Calculated properties

HISS predicts that a pair made of a tungsten dopant on a hafnium site and the hydrogen interstitial in baddeleyite-type HfO₂ (net spin 2 μB at charge -1 and 1 μB at charge -2, in a metastable form at charge -1) (remark: such barriers missed their lab check, and real ones can be far lower) has a classical capture barrier from the configuration-coordinate curves (electron capture at charge -1) of 0.05 eV and a Marcus capture barrier (electron capture at charge -1) of 0.07 eV.
DD-r2SCAN gives an iridium dopant on an aluminum site in AlN (net spin 3 μB at charge -1 and 2 μB at charge -2) (remark: the carrier changes its orbital on the way; from an extrapolated curve; such barriers missed their lab check, and real ones can be far lower) a classical capture barrier from the configuration-coordinate curves (electron capture at charge -1) of 0.10 eV.
HISS gives interstitial Ru in diamond cubic Si in Fd-3m (net spin 1 μB at charge +1 and 2 μB at charge 0) (remark: from an extrapolated curve; such barriers missed their lab check, and real ones can be far lower) a classical capture barrier from the configuration-coordinate curves (hole capture at charge 0) of 0.15 eV.
DFT-r2SCAN gives a copper dopant on a titanium site in rutile TiO₂ (net spin 2 μB at charge -1 and 1 μB at charge -2) (remark: depends on the cell's size; the host also self-traps holes; from an extrapolated curve; such barriers missed their lab check, and real ones can be far lower) a classical capture barrier from the configuration-coordinate curves (hole capture at charge -2) of 0.00 eV.
DD-r2SCAN predicts that Hg on Ge's site in rutile GeO2 in P42/mnm (net spin 1 μB at charge -1 and 0 μB at charge -2) (remark: such barriers missed their lab check, and real ones can be far lower) has a classical capture barrier from the configuration-coordinate curves (electron capture at charge -1) of 0.24 eV, a Marcus capture barrier (electron capture at charge -1) of 0.30 eV and a Marcus capture barrier (hole capture at charge -2) of 0.95 eV.
HISS gives a cobalt dopant on a gallium site in beta-Ga₂O₃ in No. 12 (on the Ga site with 6 O neighbours at a mean 2.00 Å, net spin 1 μB at charge +1 and 0 μB at charge 0) (remark: the spin is unsure; the host also self-traps holes; such barriers missed their lab check, and real ones can be far lower) a classical capture barrier from the configuration-coordinate curves (hole capture at charge 0) of 0.06 eV and a Marcus capture barrier (hole capture at charge 0) of 0.05 eV.
HISS predicts that Tc on Si's site in β-Si3N4 in P63/m (net spin 1 μB at charge -2 and 0 μB at charge -3, in a metastable form at charge -3) (remark: one charge is never the lowest (negative U); a lower electronic state was found; such barriers missed their lab check, and real ones can be far lower) has a classical capture barrier from the configuration-coordinate curves (electron capture at charge -2) of 0.20 eV and a Marcus capture barrier (electron capture at charge -2) of 0.19 eV.
DD-r2SCAN predicts that a pair made of antisite carbon on the silicon sublattice and a chlorine dopant on a carbon site in 4H-SiC (on the hexagonal site of C and the quasi-cubic site of Si, net spin 1 μB at charge 0 and 0 μB at charge -1) (remark: the same atoms are lower as another defect; depends on the cell's size; such barriers missed their lab check, and real ones can be far lower) has a classical capture barrier from the configuration-coordinate curves (electron capture at charge 0) of 0.00 eV and a Marcus capture barrier (electron capture at charge 0) of 0.01 eV.
DFT-HSE06 predicts that a pair made of an aluminum dopant on a silicon site and the hydrogen interstitial in α-quartz SiO₂ (net spin 0 μB at charge 0 and 1 μB at charge -1) (remark: one charge is never the lowest (negative U); one vibration describes it poorly; from an extrapolated curve; such barriers missed their lab check, and real ones can be far lower) has a classical capture barrier from the configuration-coordinate curves (electron capture at charge 0) of 1.01 eV and a Marcus capture barrier (electron capture at charge 0) of 0.87 eV.
DFT-r2SCAN predicts that interstitial O in hexagonal La2O3 in P-3m1 (net spin 0 μB at charge 0 and 1 μB at charge -1, in a metastable form at charge 0) (remark: one charge is never the lowest (negative U); one vibration describes it poorly; the host also self-traps holes; such barriers missed their lab check, and real ones can be far lower) has a classical capture barrier from the configuration-coordinate curves (hole capture at charge -1) of 0.22 eV.
HISS gives a hafnium dopant on an yttrium site in cubic Y₂O₃ (on the Y site with 6 O neighbours at a mean 2.28 Å, net spin 1 μB at charge 0 and 0 μB at charge -1, in a metastable form at charge -1) (remark: a lower electronic state was found; such barriers missed their lab check, and real ones can be far lower) a classical capture barrier from the configuration-coordinate curves (electron capture at charge 0) of 0.19 eV and a Marcus capture barrier (electron capture at charge 0) of 0.18 eV.
HISS gives a ruthenium dopant on a zinc site in ZnO (net spin 4 μB at charge +2 and 5 μB at charge +1, in a metastable form at charge +2) (remark: a lower electronic state was found; one vibration describes it poorly; such barriers missed their lab check, and real ones can be far lower) a classical capture barrier from the configuration-coordinate curves (electron capture at charge +2) of 0.00 eV, a Marcus capture barrier (electron capture at charge +2) of 0.00 eV, a classical capture barrier from the configuration-coordinate curves (hole capture at charge +1) of 0.15 eV and a Marcus capture barrier (hole capture at charge +1) of 0.06 eV.
DFT-HSE06 predicts that a chromium dopant on a hafnium site in ordered Hf₀.₅Zr₀.₅O₂ in No. 7 (net spin 3 μB at charge -1 and 4 μB at charge -2) (remark: such barriers missed their lab check, and real ones can be far lower) has a classical capture barrier from the configuration-coordinate curves (electron capture at charge -1) of 0.00 eV and a Marcus capture barrier (electron capture at charge -1) of 0.00 eV.
HISS predicts that Ag on Ga's site in zinc-blende GaAs in F-43m (net spin 1 μB at charge -1 and 0 μB at charge -2) (remark: such barriers missed their lab check, and real ones can be far lower) has a classical capture barrier from the configuration-coordinate curves (electron capture at charge -1) of 1.28 eV, a Marcus capture barrier (electron capture at charge -1) of 1.57 eV and a Marcus capture barrier (hole capture at charge -2) of 0.54 eV.
DD-r2SCAN predicts that the oxygen self-interstitial in rutile SnO₂ in No. 136 (net spin 1 μB at charge +1 and 0 μB at charge 0) (remark: the carrier changes its orbital on the way; such barriers missed their lab check, and real ones can be far lower) has a classical capture barrier from the configuration-coordinate curves (electron capture at charge +1) of 0.09 eV, a Marcus capture barrier (electron capture at charge +1) of 0.12 eV and a Marcus capture barrier (hole capture at charge 0) of 0.00 eV.
HISS gives a platinum dopant on a zirconium site in baddeleyite (ZrO₂) (net spin 1 μB at charge -3 and 0 μB at charge -4, in a metastable form at charge -3) (remark: it has rearranged away from the named sites; one charge is never the lowest (negative U); such barriers missed their lab check, and real ones can be far lower) a classical capture barrier from the configuration-coordinate curves (electron capture at charge -3) of 0.01 eV and a Marcus capture barrier (electron capture at charge -3) of 0.02 eV.
DD-r2SCAN gives a phosphorus dopant on a selenium site in ZnSe (net spin 1 μB at charge 0 and 0 μB at charge -1) (remark: from an extrapolated curve; such barriers missed their lab check, and real ones can be far lower) a classical capture barrier from the configuration-coordinate curves (hole capture at charge -1) of 0.11 eV and a Marcus capture barrier (hole capture at charge -1) of 0.02 eV.
HISS predicts that interstitial Ta in α-Al2O3 in R-3c (net spin 2 μB at charge -1 and 1 μB at charge -2, in a metastable form at charge -1) (remark: one charge is never the lowest (negative U); such barriers missed their lab check, and real ones can be far lower) has a classical capture barrier from the configuration-coordinate curves (electron capture at charge -1) of 0.46 eV and a Marcus capture barrier (electron capture at charge -1) of 0.40 eV.
DFT-r2SCAN predicts that a bismuth dopant on a silicon site in sinoite (Si₂N₂O) (net spin 1 μB at charge 0 and 0 μB at charge -1) (remark: such barriers missed their lab check, and real ones can be far lower) has a classical capture barrier from the configuration-coordinate curves (hole capture at charge -1) of 0.39 eV and a Marcus capture barrier (hole capture at charge -1) of 0.19 eV.